We ran r2SCAN meta-GGA on SrPd4Ga8 in I4/mmm, No. 139 and found that its Pd quadrupolar coupling constant C_Q (absolute value) is 60.8 MHz and its highest Pd NQR frequency is 17.9 MHz.

We ran r2SCAN meta-GGA on CaScInGa in P4mm and found that its Sc quadrupolar coupling constant C_Q (absolute value) is 11.1 MHz, its highest Sc NQR frequency is 2.39 MHz, its main component V_zz of the EFG tensor at In is -1.35 ×10²¹ V/m², its EFG asymmetry (In) is 0.00, its In quadrupolar coupling constant C_Q (absolute value) is 25.2 MHz and its highest In NQR frequency is 4.20 MHz.

When ScZrCu10 in Pmmm, No. 47 is calculated with r2SCAN meta-GGA, the Zr quadrupolar coupling constant C_Q (absolute value) is 27.9 MHz and the highest Zr NQR frequency is 8.35 MHz.

When Ca2Pd2Sn3 in C2/m is calculated with r2SCAN meta-GGA, the Pd quadrupolar coupling constant C_Q (absolute value) is 33.7 MHz and the highest Pd NQR frequency is 9.18 MHz.

We ran r2SCAN meta-GGA on Hf3FeAl3Ge2 in P-62m, No. 189 and found that its Ge quadrupolar coupling constant C_Q (absolute value) is 21.4 MHz and its highest Ge NQR frequency is 3.57 MHz.

We ran r2SCAN meta-GGA on Ti2NiPt2CuAl2 in P-4m2, No. 115 and found that its Ni quadrupolar coupling constant C_Q (absolute value) is 9.17 MHz, its highest Ni NQR frequency is 4.59 MHz, its main component V_zz of the EFG tensor at Cu is -0.79 ×10²¹ V/m², its EFG asymmetry (Cu) is 0.00, its Cu quadrupolar coupling constant C_Q (absolute value) is 4.21 MHz and its highest Cu NQR frequency is 2.11 MHz.

When Pd7InBi2 in I4/mmm, No. 139 is calculated with r2SCAN meta-GGA, the Bi quadrupolar coupling constant C_Q (absolute value) is 290 MHz and the highest Bi NQR frequency is 48.4 MHz.

We ran r2SCAN+rVV10 on MnAsTe4 in P2/m and found that its As quadrupolar coupling constant C_Q (absolute value) is 23.5 MHz and its highest As NQR frequency is 13.3 MHz.

We ran r2SCAN meta-GGA on Sr2Ca2Zn3 in R-3m, No. 166 and found that its Ca quadrupolar coupling constant C_Q (absolute value) is 1.61 MHz and its highest Ca NQR frequency is 0.345 MHz.

When ordered Hf1.5Zr0.5Zn in P4/mmm, No. 123 is calculated with r2SCAN meta-GGA, the Zn quadrupolar coupling constant C_Q (absolute value) is 2.83 MHz and the highest Zn NQR frequency is 0.848 MHz.

When LaCuZnGe2 in I-4m2, No. 119 is calculated with r2SCAN meta-GGA, the Cu quadrupolar coupling constant C_Q (absolute value) is 8.84 MHz, the highest Cu NQR frequency is 4.42 MHz, the main component V_zz of the EFG tensor at Zn is -2.46 ×10²¹ V/m², the EFG asymmetry (Zn) is 0.00, the Zn quadrupolar coupling constant C_Q (absolute value) is 7.24 MHz and the highest Zn NQR frequency is 2.17 MHz.

When Cs3Na3MgI8 in R-3m, No. 166 is calculated with r2SCAN+rVV10, the Na quadrupolar coupling constant C_Q (absolute value) is 0.585 MHz, the highest Na NQR frequency is 0.292 MHz, the main component V_zz of the EFG tensor at Mg is 0.123 ×10²¹ V/m², the EFG asymmetry (Mg) is 0.00, the Mg quadrupolar coupling constant C_Q (absolute value) is 0.592 MHz and the highest Mg NQR frequency is 0.178 MHz.

We ran r2SCAN meta-GGA on La2CuInS5 in Cmc21, No. 36 and found that its In quadrupolar coupling constant C_Q (absolute value) is 56.1 MHz and its highest In NQR frequency is 8.84 MHz.

We ran r2SCAN meta-GGA on AgMgVO4 in I-4, No. 82 and found that its O quadrupolar coupling constant C_Q (absolute value) is 1.54 MHz and its highest O NQR frequency is 0.432 MHz.

When Rb8OBr3Cl3 in R-3m, No. 166 is calculated with r2SCAN+rVV10, the Br quadrupolar coupling constant C_Q (absolute value) is 10.1 MHz, the highest Br NQR frequency is 5.59 MHz, the main component V_zz of the EFG tensor at Cl is 0.36 ×10²¹ V/m², the EFG asymmetry (Cl) is 0.69, the Cl quadrupolar coupling constant C_Q (absolute value) is 0.704 MHz and the highest Cl NQR frequency is 0.379 MHz.

When Nb2OsB2 in P4/mnc, No. 128 is calculated with r2SCAN meta-GGA, the B quadrupolar coupling constant C_Q (absolute value) is 0.286 MHz and the highest B NQR frequency is 0.143 MHz.

When Cu6NbVSe8 in P-42m is calculated with r2SCAN meta-GGA, the V quadrupolar coupling constant C_Q (absolute value) is 0.235 MHz and the highest V NQR frequency is 0.050 MHz.

When Rb3ScTa2O8 in P-3m1, No. 164 is calculated with r2SCAN meta-GGA, the Ta quadrupolar coupling constant C_Q (absolute value) is 520 MHz and the highest Ta NQR frequency is 111 MHz.

When potassium magnesium carbonate in R-3m, No. 166 is calculated with r2SCAN meta-GGA, the Mg quadrupolar coupling constant C_Q (absolute value) is 2.65 MHz, the highest Mg NQR frequency is 0.796 MHz, the main component V_zz of the EFG tensor at C is 3.06 ×10²¹ V/m², the EFG asymmetry (C) is 0.00, the main component V_zz of the EFG tensor at O is -13.2 ×10²¹ V/m² and the EFG asymmetry (O) is 0.96.

We ran r2SCAN meta-GGA on Mg2IrZn in Cmcm and found that its Zn quadrupolar coupling constant C_Q (absolute value) is 46.5 MHz and its highest Zn NQR frequency is 13.9 MHz.

We ran r2SCAN meta-GGA on HfTaCu2Ge4 in P4mm and found that its Ta quadrupolar coupling constant C_Q (absolute value) is 677 MHz, its highest Ta NQR frequency is 145 MHz, its main component V_zz of the EFG tensor at Cu is 1.91 ×10²¹ V/m², its EFG asymmetry (Cu) is 0.01, its Cu quadrupolar coupling constant C_Q (absolute value) is 10.2 MHz and its highest Cu NQR frequency is 5.09 MHz.

When Sc2MgS in R-3m is calculated with r2SCAN meta-GGA, the Mg quadrupolar coupling constant C_Q (absolute value) is 8.70 MHz, the highest Mg NQR frequency is 2.61 MHz, the main component V_zz of the EFG tensor at S is 0.80 ×10²¹ V/m², the EFG asymmetry (S) is 0.00, the S quadrupolar coupling constant C_Q (absolute value) is 1.35 MHz and the highest S NQR frequency is 0.674 MHz.

We ran r2SCAN meta-GGA on Zr6BBi2 in P-62m and found that its Bi quadrupolar coupling constant C_Q (absolute value) is 17.6 MHz and its highest Bi NQR frequency is 2.93 MHz.

When CsK(ClO4)2 in R-3m, No. 166 is calculated with r2SCAN meta-GGA, the K quadrupolar coupling constant C_Q (absolute value) is 2.40 MHz, the highest K NQR frequency is 1.20 MHz, the main component V_zz of the EFG tensor at Cl is -0.077 ×10²¹ V/m², the EFG asymmetry (Cl) is 0.00, the Cl quadrupolar coupling constant C_Q (absolute value) is 0.152 MHz and the highest Cl NQR frequency is 0.076 MHz.